r2SCAN run on In3AlP2As2 [C2], neutral Al vacancy, 32-atom cell, from the pure elements finished: formation energy E_f = 4.77 eV
PBEsol run on CoCrP2 [Pmc21], neutral point defect V_Co, 32-atom host supercell, chemical potentials taken from the elemental phases finished: formation energy E_f = 1.89 eV
r2SCAN run on Mg4Au3Cu [R-3m], neutral point defect V_Au (8-fold site), 32-atom host supercell, chemical potentials taken from the elemental phases finished: formation energy E_f = 1.02 eV
TM run on Pd2AuSe3 [P-3m1], neutral Pd interstitial, 36-atom cell, from the pure elements (remark: doubtful: it includes the strain energy of another functional's geometry) finished: formation energy E_f = -0.17 eV
HSE06 run on Ti3Se5 [P-1], neutral point defect V_Ti (site 4 of 4), Ti-rich case, periodic cell with 32 atoms (remark: doubtful: it includes the strain energy of another functional's geometry) finished: formation energy E_f = 3.36 eV
BLYP run on YCd2BiO6 [R3], neutral point defect V_Bi, 40-atom host supercell, chemical potentials taken from the elemental phases (remark: doubtful: it includes the strain energy of another functional's geometry) finished: formation energy E_f = 10.05 eV
MACE-MPA-0 (machine-learned potential) run on La4CoSnBi [P21/m], neutral Co-on-Sn antisite, 28-atom cell, from the pure elements finished: formation energy E_f = 3.07 eV
r2SCAN run on InNiSn [F-43m], neutral point defect In_Ni, 24-atom host supercell, chemical potentials taken from the elemental phases finished: formation energy E_f = 1.88 eV